Computed values

compound & case & functional & remark & out-of-plane IR intensity per cell [km/mol] \\
\hline
clean (2 × 1) Si(001) surface & band of the bend of SiH bonded to Ge and two Si (2 modes per cell) at the reacting site after the step SiH2Cl2(g) → SiHCl2* + H* (at the two atoms of one dimer (bare Si and bare Ge)), computational cell 2.4 nm² in area & GGA-PBEsol & not checked against measurements; the product may have lower forms & 0.3 \\
α-cristobalite SiO2(101) slab bearing 4.9 single silanols (≡Si-OH) per square nanometer of surface & band of the Si-O stretch of OH bonded to Ru and Si (mixed with the bend of CH bonded to two C and Ru; one mode per cell) at the reacting site before the step O-Ru(C5H5)* + H2O + H2O → O-Ru(OH)* + CpH + H2O (earlier: RuCp2 binds at O-H and loses Cp as CpH), computational cell 1.6 nm² in area & rev-vdW-DF2 & not checked against measurements & 14 \\
β-Si3N4(0001) with 6.0 NH2/nm² and 6.0 NH/nm² & band of the rock of CH3 bonded to Si (the lower in wavenumber of 2 such; one mode per cell) at the reacting site after the step N-H* + SiMe2(NMe2)2 → N-SiMe2(NMe2)* + HNMe2, computational cell 1.5 nm² in area & r2SCAN+rVV10 & not checked against measurements; the product may have lower forms & 0.0 \\
amorphous InGaZnO4 slab bearing 6.9 OH per square nanometer of surface & band of the rock of CH3 bonded to Si (mixed with the antisymmetric Si-C stretch of CH3 bonded to Si; the 2nd highest in wavenumber of 3 such; 2 modes per cell) at the reacting site after the step O-H* + SiMe3(NMe2) → O-SiMe3* + HNMe2, computational cell 1.2 nm² in area & GGA-PBEsol & not checked against measurements; one small patch, and a learned potential made the glass; the product may have lower forms & 12 \\
Ru(0001) with no preadsorbed species & band of the antisymmetric Ru-C stretch of CH bonded to two C and two Ru (mixed with the antisymmetric Ru-C stretch of CH bonded to two C and Ru; one mode per cell) at the reacting site after the step RuCp2 → C10H9Ru* + H* (RuCp2 dissociates at a C-H bond of a ring), computational cell 1.0 nm² in area & rev-vdW-DF2 & not checked against measurements; the product may have lower forms & 0.1 \\